Simulation summary

formula, case, method, remark, 0 K thermochemical threshold energy [eV]
gas-phase ion-pair formation e⁻ + MnCp(CO)(NCMe) → MnCp(CO)⁻ + MeCN⁺ + e⁻, NCMe: acetonitrile, PBE0-D3(BJ)//ωB97X-D3(BJ), not checked against measurements; a ground state's spin is unsure, 11.74
gas-phase dissociative ionization e⁻ + ScCl2(OtBu) → ScCl(OtBu)⁺ + Cl + 2 e⁻, -, ωB97M-V//ωB97X-D3(BJ), not checked against measurements, 11.44
gas-phase dissociative electron attachment e⁻ + Sc(SMe)3 → Sc(SMe)2⁻ (rearranged) + SMe, -, ωB97M-V//ωB97X-D3(BJ), not checked against measurements; spin-contaminated, 2.74
gas-phase dissociative electron attachment e⁻ + Ge(OH)(iPr-amd) → Ge(iPr-amd) + OH⁻, "iPr-amd: N,N'-diisopropylacetamidinato", ωB97M-V//ωB97X-D3(BJ), not checked against measurements, 2.45
gas-phase dissociative electron attachment e⁻ + GeCl2(OEt) → GeCl(OEt)⁻ + Cl, -, CCSD(T)//ωB97X-D3(BJ), not checked against measurements, 1.00
gas-phase dissociative ionization e⁻ + VH(vinyl)3 → VH(vinyl)2⁺ (rearranged) + C2H3 + 2 e⁻, -, B2GP-PLYP-D3(BJ)//ωB97X-D3(BJ), not checked against measurements, 8.08
gas-phase dissociative ionization e⁻ + SbCl2(OtBu) → SbCl2⁺ + OtBu + 2 e⁻, -, B2GP-PLYP-D3(BJ)//ωB97X-D3(BJ), not checked against measurements, 11.49
gas-phase ion-pair formation e⁻ + Nb(O)H(OiPr)2 → NbO(OiPr)2⁺ + H⁻ + e⁻, -, PBE0-D3(BJ)//ωB97X-D3(BJ), not checked against measurements, 9.28
gas-phase dissociative electron attachment e⁻ + Zr(NHtBu)(OMe)3 → Zr(OMe)3 + NHtBu⁻, -, ωB97M-V//ωB97X-D3(BJ), not checked against measurements, 3.28
gas-phase dissociative electron attachment e⁻ + TiH(iPr)3 → TiH(iPr)2 + iPr⁻, -, PBE0-D3(BJ)//ωB97X-D3(BJ), not checked against measurements, 2.58
the gas-phase dissociative ionization e⁻ + GaH2(hmds) → GaH(hmds) + H⁺ + 2 e⁻, hmds: bis(trimethylsilyl)amido, B2GP-PLYP-D3(BJ)//ωB97X-D3(BJ), not checked against measurements, 16.89
gas-phase ion-pair formation e⁻ + SiF3(iPr-amd) → SiF3⁻ + iPr-amd⁺ (rearranged) + e⁻, "iPr-amd: N,N'-diisopropylacetamidinato", ωB97M-V//ωB97X-D3(BJ), not checked against measurements, 7.83
gas-phase ion-pair formation e⁻ + Rh(CO)(PMe3) → Rh(PMe3)⁻ + CO⁺ + e⁻, -, CCSD(T)//ωB97X-D3(BJ), not checked against measurements, 15.20
gas-phase dissociative ionization e⁻ + Hf(EtCp)(NMe2)2 → Hf(EtCp)(NMe2) + NMe2⁺ (rearranged) + 2 e⁻, -, ωB97M-V//ωB97X-D3(BJ), not checked against measurements; spin-contaminated, 9.67
the gas-phase dissociative electron attachment e⁻ + NbCl5(py) → NbCl4(py) + Cl⁻, py: pyridine, r²SCAN-D4//ωB97X-D3(BJ), not checked against measurements, -0.38
gas-phase dissociative electron attachment e⁻ + Se(NH2)(NHtBu) → Se(NH2)⁻ + NHtBu, -, PBE0-D3(BJ)//ωB97X-D3(BJ), not checked against measurements, 0.85
gas-phase dissociative ionization e⁻ + TeCl(OSiMe3) → Te(OSiMe3)⁺ + Cl + 2 e⁻, -, B2GP-PLYP-D3(BJ)//ωB97X-D3(BJ), not checked against measurements, 10.47
gas-phase dissociative ionization e⁻ + TeH(hmds) → Te(hmds) + H⁺ + 2 e⁻, hmds: bis(trimethylsilyl)amido, ωB97M-V//ωB97X-D3(BJ), not checked against measurements, 16.01
the gas-phase ion-pair formation e⁻ + Y(NH2)(OEt)2 → Y(OEt)2⁺ + NH2⁻ + e⁻, -, CCSD(T)//ωB97X-D3(BJ), not checked against measurements, 8.74
gas-phase dissociative ionization e⁻ + SiMe3(tBu) → SiMe2(tBu)⁺ + CH3 + 2 e⁻, -, CCSD(T)//ωB97X-D3(BJ), not checked against measurements, 10.05
gas-phase ion-pair formation e⁻ + SiCl3(hmds) → SiCl3⁻ + hmds⁺ (rearranged) + e⁻, hmds: bis(trimethylsilyl)amido, ωB97M-V//ωB97X-D3(BJ), not checked against measurements, 7.45
gas-phase dissociative ionization e⁻ + SnMe3(NMe2) → SnMe3 + NMe2⁺ (rearranged) + 2 e⁻, -, B2GP-PLYP-D3(BJ)//ωB97X-D3(BJ), not checked against measurements, 8.48
gas-phase dissociative ionization e⁻ + In(OH)(Me-amd)2 → In(OH)(Me-amd)⁺ + Me-amd + 2 e⁻, "Me-amd: N,N'-dimethylacetamidinato", r²SCAN-D4//ωB97X-D3(BJ), not checked against measurements, 9.26
isolated-molecule reaction WF₆(thf) + e⁻ → [WF₅(thf)]⁺ + F + 2 e⁻, thf: tetrahydrofuran, r²SCAN-D4//ωB97X-D3(BJ), not checked against measurements, 11.43
dissociative ionization of gas-phase LaCl₃(CO) by electron impact to give LaCl₂(CO)⁺ + Cl + 2e⁻, -, CCSD(T)//ωB97X-D3(BJ), not checked against measurements, 11.15
gas-phase dissociative ionization e⁻ + ZrPh(OMe)3 → Zr(OMe)3 + Ph⁺ + 2 e⁻, -, ωB97M-V//ωB97X-D3(BJ), not checked against measurements, 11.61
the gas-phase ion-pair formation e⁻ + Te(NH2)(OtBu) → Te(OtBu)⁺ + NH2⁻ + e⁻, -, CCSD(T)//ωB97X-D3(BJ), not checked against measurements, 9.63
gas-phase dissociative electron attachment e⁻ + PMe2(OiPr) → PMe(OiPr) + CH3⁻, -, r²SCAN-D4//ωB97X-D3(BJ), not checked against measurements, 2.86
the gas-phase dissociative electron attachment e⁻ + SnCl2(OiPr) → SnCl2 + OiPr⁻, -, CCSD(T)//ωB97X-D3(BJ), not checked against measurements, -0.34
the gas-phase dissociative ionization e⁻ + VCl3(OtBu) → VCl2(OtBu) + Cl⁺ + 2 e⁻, -, PBE0-D3(BJ)//ωB97X-D3(BJ), not checked against measurements, 16.09
gas-phase dissociative electron attachment e⁻ + LaCp2Br → LaCp2 + Br⁻, -, ωB97M-V//ωB97X-D3(BJ), not checked against measurements, 1.60
the gas-phase dissociative electron attachment e⁻ + MoCl5(NiPr2) → MoCl5 + NiPr2⁻, -, PBE0-D3(BJ)//ωB97X-D3(BJ), not checked against measurements, 0.45